Calculated properties

With r2SCAN, we obtain for tetragonal Sr₄Sb₂O [I4̄2d] a heat of formation of -1.63 eV atom⁻¹.

Calculations on cubic BaTaO₃ (1 1 0) [Pm3̄m] with r2SCAN yield a specific surface energy of 1.40 J m⁻².

With r2SCAN+rVV10, we obtain for monoclinic RbFeSe₂ (1 1 0) [C2/c] a specific surface energy of 0.25 J m⁻².

With r2SCAN, we obtain for trigonal RbZr₂S₃ (0001) [P3̄m1] a specific surface energy of 0.47 J m⁻².

Calculations on rhombohedral ZnAlPSe [R3m] with HSE06+D3 yield a calculated electronic band gap of 2.86 eV.

Calculations on Ag3TaTe4 [I-42m] with r2SCAN yield an average volume per atom of 32.2 Å^3/atom.

With r2SCAN, we obtain for triclinic KTl₃Cr₂V₂Cl₁₀F₂ [P1] (remark: the magnetic order is undecided) a net magnetization of 0.00 μB per atom.

Calculations on a neutral oxygen vacancy in monoclinic bismuth orthoborate (BiBO₃) [P2₁/c] (O-rich conditions) with r2SCAN yield a defect formation enthalpy ΔHf of 4.85 eV.